{"formula": "gaseous TiCl4(SMe2)", "case": "name: tetrachloro(dimethyl sulfide)titanium", "xc": "binary-encounter-Bethe (BEB) theory on G0W0 levels//ωB97X-D3(BJ)", "remark": "not checked against measurements", "electron-impact TICS at 100 eV [Å²]": 26.3, "electron-impact TICS at 200 eV [Å²]": 20.4, "electron-impact TICS at 500 eV [Å²]": 11.7, "electron-impact TICS at 1000 eV [Å²]": 7.03}
{"formula": "gaseous AlBr2I", "case": "name: dibromoiodoaluminium", "xc": "binary-encounter-Bethe (BEB) theory on G0W0 levels//ωB97X-D3(BJ)", "remark": "not checked against measurements", "electron-impact TICS at 100 eV [Å²]": 14.9, "electron-impact TICS at 200 eV [Å²]": 10.9, "electron-impact TICS at 500 eV [Å²]": 5.96, "electron-impact TICS at 1000 eV [Å²]": 3.51}